{"formula": "m-ZrO2 (111) slab in vacuum (P21/c, 6 cation layers)", "case": "bare, doped with 2 N for O and 1 O vacancy per 49 Å² cell, dopants in the second cation layer", "xc": "r2SCAN on r2SCAN+rVV10 geometries", "remark": "not checked against measurements; includes a lasting rearrangement of the host; includes a move of the O vacancy to the surface", "N solution energy E_sol (NH3 as source, H2O as by-product) [eV per N]": 2.802, "E_vac offset change vs. undoped film (dopant-side face − far face) [eV]": -0.68}